Calculated properties

Within r2SCAN on HSE06 geometries, Be substituting for Si in 3C-SiC (3C polytype, charge 0, spin 1, about C2v symmetry, nucleus: C with 3 Si at 1.87 Å and 1 Be at 2.11 Å, with the most spin, mean of 2 alike) (remark: in a test radical the isotropic part was over 25% off the all-electron value) is found to have a ¹³C Fermi contact term a of 41.7 MHz and a dipolar part of the ¹³C hyperfine interaction, (A∥ − A$_{iso}$)/2 of 20.2 MHz.
Within r2SCAN on HSE06 geometries, the B-O pair (B$_{C}$–O$_{C}$) in cubic diamond (C) (charge -2, spin 1/2, about C1 symmetry, nucleus: C with 3 C at 1.45 to 1.47 Å, 2.95 Å from the atom with the most spin) (remark: in a test radical the isotropic part was over 25% off the all-electron value) is found to have a ¹³C Fermi contact term a of 51.8 MHz and a dipolar part of the ¹³C hyperfine interaction, (A∥ − A$_{iso}$)/2 of 14.6 MHz.